With DFT-PBEsol, we obtain for diffusion of the pair of substitutional Sb and a vacancy on Si sites along the coincidence interface of tetragonal MoSi2(110) with Si-terminated 3C-SiC(111) (4:9 supercell match, relative rotation 0.1°, with the strain (-2% and -2.3%) applied to SiC) (remark: the same calculation in r2SCAN missed its lab check; an idealized interface) a barrier height for diffusive migration along [1̄11] of 1.79 eV, an in-plane diffusion barrier ⊥ [1̄11] of 1.79 eV, a lowest-direction migration energy relative to bulk of 0.82 eV and a migration barrier in the easiest direction minus the bulk's, plus the segregation energy of -0.21 eV. Calculations on an Au–Ga defect pair (Au_Si–Ga_Si) in diamond cubic Si (charge -1, spin 1/2, about Cs symmetry, nucleus: Si with 4 Si at 2.36 Å, 3.83 Å from the atom with the most spin, mean of 2 alike) with PBEsol on HSE06 geometries (remark: the isotropic part lacks core polarization) yield a ²⁹Si isotropic hyperfine coupling constant of -26.8 MHz and a ²⁹Si dipolar hyperfine coupling T (A∥ = a_iso + 2T) of -3.85 MHz. Calculations on interstitial O near the interface of amorphous SiO2 on amorphous InGaZnO4 (model 2) (1.9 Å into the amorphous SiO2 from interface 2, bonded to 1 O at charge +1, bonded to 1 In + 1 Si at charge -2) with hybrid DFT (HSE06) (remark: one site in one model; a metastable level; includes a wider rearrangement of the stack; the defect moves or rebonds away from this site; not converged with the cell's size; this method missed its lab check) yield a (0/-1) charge transition level above the VBM of amorphous InGaZnO₄ of 2.07 eV, an E_CBM(a-InGaZnO₄) − ε(0/-1) of 0.56 eV, a (0/-1) charge transition level above the VBM of amorphous SiO₂ of 2.90 eV, an E_CBM(a-SiO₂) − ε(0/-1) of 4.57 eV, a (-1/-2) charge transition level above the VBM of amorphous InGaZnO₄ of 1.12 eV and an E_CBM(a-InGaZnO₄) − ε(-1/-2) of 1.50 eV. Calculations on a Sc substitutional on Nb (Sc_Nb) in Nb₂N (P3̄1m) (chemical potentials bounded by the elemental phases or spontaneous vacancy formation, competing compounds not considered) with RPBE on r²SCAN geometries (remark: not checked against measurements) yield a defect formation energy of dissolved Sc, Nb-rich chemical potentials, bulk Sc reference of -0.59 eV and a defect formation energy of dissolved Sc, N-rich chemical potentials, bulk Sc reference of -1.80 eV.